DFT results

When Ca2Cd4Zn3Ga (#115) is calculated with MACE-MPA-0 (machine-learned potential) (remark: without LO-TO splitting), the top zone-centre optical mode is 172 cm-1.
We ran HSE06 hybrid DFT on Co2NiCu (#11) (uniaxial strain ∥ [100]: -3%) (remark: doubtful: the cells may be in different spin or electronic states, so their differences needn't come from the stated change) and found that its magnetic moment is 1.16 Bohr magnetons per atom.
We ran optB88-vdW+SOC on NiPd2Fe (#123) and found that its calculated energy gap is 0.00 eV.
When Na2YLaTe4 (#10) is calculated with DFT (PBEsol), the directionally averaged hole effective mass (harmonic mean) is 0.396 m_0, the G_VRH is 17.56 GPa, the polycrystalline Young's modulus (Hill) is 44.20 GPa, the νH is 0.259 and the longitudinal wave speed cL in a polycrystal is 3.260 km s⁻¹.
When Fe3Pt2Pd3 (#115) is calculated with EAM (force field), the atomic volume is 13.4 Å3/atom.
When Hf3Zr3GeSi2 (#189) ((11-20)-plane biaxial strain: +0.5%) is calculated with HSE06 hybrid DFT, the calculated energy gap is 0.00 eV.
We ran HSE06 hybrid DFT on Ca2Ir4ZnSi3 (#115) and found that its atomic volume is 16.8 Å3/atom.
When Nb6MoMn (#65) is calculated with DFT (PBEsol), the calculated energy gap is 0.00 eV.